DFT results

Q: What does r²SCAN+rVV10 give for Bi4Eu3S9 [Pnma]?
A: The density of states at the Fermi level is 0.61 per eV per atom.

Task: estimate the r²SCAN+rVV10 result for Bi2InLa [P4/mmm].
Answer: heat of formation -0.64 eV atom⁻¹

Q: What does r²SCAN give for PdBa2Si [Amm2]?
A: The volume-normalised absorption cross-section of a small spherical particle in water over 400–700 nm is 18 μm²/μm³ and the volume-normalised absorption cross-section of a small spherical particle in water over 700–1350 nm is 6.5 μm²/μm³.

Q: What does r²SCAN give for InAgAu2 [Pmmn]?
A: The real part of the dielectric constant at a wavelength of 633 nm is -13 and the ε″(633 nm) is 12.

Task: estimate the r²SCAN result for SnY6Se3S2 [C2/m].
Answer: density of states at the Fermi level 0.33 per eV per atom

Q: What does r²SCAN+rVV10 give for BaScTe3 [Pnma]?
A: The heat of formation is -1.51 eV atom⁻¹.

Q: What does r²SCAN give for Ni10HfY [Pmmm]?
A: The EFG tensor eigenvalue Vzz for Y is 7.09 ×10²¹ V/m², the asymmetry parameter of the electric field gradient at Y is 0.04, the EFG tensor eigenvalue Vzz for Hf is 25.3 ×10²¹ V/m², the asymmetry parameter of the electric field gradient at Hf is 0.08, the Hf quadrupolar coupling magnitude is 2059 MHz and the highest-frequency Hf NQR line is 441 MHz.

Task: estimate the r²SCAN result for PdIrRhTa [Pmmm].
Answer: per-atom electron population of the occupied Ta(5d) states 3.7, Ta 5d-band center vs. EF (occupied states) -3.67 eV, per-atom electron population of the occupied Rh(4d) states 8.3, Rh 4d-band center vs. EF (occupied states) -3.04 eV, per-atom electron population of the occupied Ir(5d) states 7.9 and Ir 5d-band center vs. EF (occupied states) -3.31 eV

Q: What does r²SCAN+rVV10 give for rock salt tin telluride?
A: The volume-normalised absorption cross-section of a small spherical particle in water over 400–700 nm is 7.8 μm²/μm³ and the volume-normalised absorption cross-section of a small spherical particle in water over 700–1350 nm is 1.6 μm²/μm³.

Task: estimate the r²SCAN result for CaHfS3O12 [R3c].
Answer: ΔE(VB1–VB2) 0.00 eV

Q: What does r²SCAN give for GaRu5Nb2Si2 [P4/mbm]?
A: The volume-normalised absorption cross-section of a small spherical particle in water over 400–700 nm is 9.2 μm²/μm³ and the volume-normalised absorption cross-section of a small spherical particle in water over 700–1350 nm is 3.5 μm²/μm³.

Q: What does r²SCAN+rVV10 give for ZnRhBa2 [P6_3/mmc]?
A: The bulk modulus is 21 GPa.

Q: What does r²SCAN give for Sn3Pt4Ca2Sb [P-4m2]?
A: The density of states at the Fermi level is 0.41 per eV per atom.

Task: estimate the r²SCAN+rVV10 result for Y2HoCs3Se6 [C2/m] (remark: 4f levels left out).
Answer: energy above the ground-state hull 1 meV atom⁻¹ and mass per unit volume 5.29 g/cm³

Q: What does r²SCAN give for In4AgPd2Ba [R-3m]?
A: The density of states at the Fermi level is 0.41 per eV per atom.

Task: estimate the r²SCAN result for A-site-ordered perovskite Co2LaBaO6.
Answer: ΘCW -198 K

Task: estimate the r²SCAN result for Mg5Ag6Sn [Cmmm].
Answer: minimum Mg–Ag interatomic distance 2.80 Å and minimum Ag–Sn interatomic distance 2.95 Å

Q: What does r²SCAN give for RuBa2O3 [Immm]?
A: The heat of formation is -2.17 eV atom⁻¹.

Q: What does r²SCAN shifted to the HSE06 gap with spin–orbit coupling give for BeTe [P42/mnm]?
A: The calculated excess of the optical onset over the energy gap is 1.31 eV, the energy at which direct absorption first reaches 10 per micrometre is 4.27 eV, the absorption coefficient at 589 nm from direct transitions is 0.00 per μm and the ideal solar cell efficiency for a 0.5 μm thick absorber with direct absorption only is 1.2 %.

Q: What does r²SCAN give for RuNiSrP2 [I-4m2]?
A: The color coordinate L* is 71, the a* (CIELAB colour) is 2, the CIELAB yellow-blue coordinate b* is 7 and the CIE 1976 a,b chroma is 7.

Task: estimate the r²SCAN+rVV10 shifted to the HSE06 gap result for Pb2Rb2AsP [P3m1].
Answer: ordinary index no at 589 nm (E ⊥ c) 4.24 and c-axis refractive index at 589 nm 2.97

Task: estimate the r²SCAN+rVV10 result for Ba7PS5 [Cmcm].
Answer: net magnetization 0.07 μB per atom

Q: What does r²SCAN+rVV10 give for PuAgCsSeS2 [P2_1/m]?
A: The EFG tensor eigenvalue Vzz for Cs is 5.18 ×10²¹ V/m², the asymmetry parameter of the electric field gradient at Cs is 0.94, the Cs quadrupolar coupling magnitude is 0.430 MHz, the highest-frequency Cs NQR line is 0.083 MHz, the EFG tensor eigenvalue Vzz for Ag is -1.14 ×10²¹ V/m² and the asymmetry parameter of the electric field gradient at Ag is 0.24.

Task: estimate the r²SCAN result for BaZn2AlGe [Imm2].
Answer: bulk modulus 56 GPa